Calculated properties

r2SCAN+rVV10//rev-vdW-DF2 run on the reaction CH3CH(CH3)NCCH* → CH3C(CH3)NCCH* + H* on Co/Si-terminated CoSi(100) (remark: not checked against measurements; the slab's lower magnetic state isn't used) finished: reaction energy (each species adsorbed separately) = 0.75 eV